Calculated properties

crystal & case & functional & remark & result \\
\hline
reaction Ru(C6H6)(chd)* → Ru(cyclo[CH2CHCHCHCHCH])(C6H6)* + H* on Ru(0001) precovered with 7.5 O per nm² & 1.59 nm² cell, chd: 1,3-cyclohexadiene & r2SCAN+rVV10//rev-vdW-DF2 & the same calculation in rev-vdW-DF2 missed its lab check on clean surfaces' barriers & activation barrier from the adsorbed reactant 1.38 eV; energy of the transition state less that on the clean surface, both relative to the gas 0.41 eV \\
amorphous InGaZnO4 of low density (4.75 g/cm³) & Ga atom (neighbours O at 1.84, 1.88 and 1.92 Å; H at 1.53 Å; nearest metal In at 2.99 Å; 1.53 Å from the defect) at an O vacancy holding one H (charge -1; as H on metal; the missing O was bonded to 1 In, 1 Ga and 1 Zn; nearest metals In at 2.0 Å, Zn at 2.0 Å, Ga at 2.0 Å, Ga at 3.0 Å and Zn at 3.7 Å) & r2SCAN ΔSCF & not checked against measurements; a learned potential made the glass; it may ionize in a larger cell; metals trap two of the electrons, and in HSE06 such forms are almost never as stable as charge +1; without the cell's charged background, about 0.2 eV higher per unit of positive charge & core-level Ga 2p binding-energy shift (relative to its element's mean in the defect-free film) -0.28 eV \\